m-HfO2, defect pair of a Zr substitutional on Hf and a F substitutional on O (Zr_Hf–F_O), charge +1, on the O site with 3 Hf at 2.04 to 2.14 Å, atom: Hf with 6 O at 2.04 to 2.22 Å and 1 F at 2.18 Å, 2.2 Å from the defect by r²SCAN ΔSCF (remark: such values missed their lab check, which had only other elements; the frozen core may make Hf's shifts 10 to 20% too large) → core-level Hf 4f binding-energy shift (relative to the perfect crystal) 0.53 eV, initial-state part of the Hf 4f shift (relative to the perfect crystal) 0.51 eV, final-state (screening) part of the Hf 4f shift (relative to the perfect crystal) 0.02 eV
amorphous HfO2 film on amorphous SiO2, Hf atom (bonded to 6 O at 1.97 to 2.73 Å; 2.1 Å from the defect's centre; 4.8 Å into the amorphous HfO2 from the other interface) at an O vacancy (charge +1; spin moment 1 μB; 5.5 Å into the amorphous HfO2 from the interface) in a stack by PBEsol ΔSCF on HSE06 geometries (remark: atoms' shifts narrowly missed their lab check; one small model of the interface; the mean of any spin-split line; the frozen core made Hf's shifts 21% too large in test molecules) → core-level Hf 4f binding-energy shift (relative to the mean line inside the amorphous HfO2 without the defect) -0.47 eV